First-principles data

cubic Mn2RbKF6 (Fm-3m, no. 225) | HSE (remark: not the ground state) | maximum atom-resolved spin moment: 4.649 μ_B
BaZrO3 (I4/mcm), neutral Zr vacancy, 30-atom cell | GGA-PBEsol | maximum atom-resolved spin moment: 0.506 μ_B